Simulation summary

## AgCu2 (I4/mmm), (110) surface, 9.6 Å film
DFT-HSE06 results
calculated band-gap energy: 0.0 eV

## La2SnO (P4/nmm)
SOGGA results
calculated band-gap energy: 0.0 eV

## Ti3Ru (Fm-3m), (110) facet, 11.0 Å thick layer
DFT-r2SCAN results
calculated band-gap energy: 0.0 eV

## CoPt2 (I4/mmm), (110) facet, 7.6 Å thick layer
HSE03 results
calculated band-gap energy: 0.0 eV

## Ni3ZnAl2 (P4/mmm), (110) surface, 4.1 Å film
DFT-r2SCAN results
calculated band-gap energy: 0.0 eV

## Al5P2Sb3 (I-4m2), (100) facet, 4.2 Å thick layer
HSE12s results
calculated band-gap energy: 1.8 eV

## Mn5ZnGa2 (I4/mmm), (100) facet, 9.4 Å thick layer
DFT-r2SCAN results
calculated band-gap energy: 0.0 eV

## Y4Fe4InGa (C2/m)
DFT (LDA) results
calculated band-gap energy: 0.0 eV

## ScMn2Al5 (I4/mmm)
DFT-HSE06 results
calculated band-gap energy: 0.0 eV

## Rh2Ni3, (001) surface slab, ~13 Å thick ({110} of the parent cubic lattice), outermost Ni replaced by Cu
PBEsol+DMFT results
calculated band-gap energy: 0.0 eV

## TiRu5Si4 (P4/mmm), (101) facet, 11.5 Å thick layer
DFT-HSE06 results
calculated band-gap energy: 0.0 eV

## A15 Ta3Si (Pm-3n)
WC results
calculated band-gap energy: 0.0 eV
experimental value: band gap = 0 eV (A15, a metal, no gap)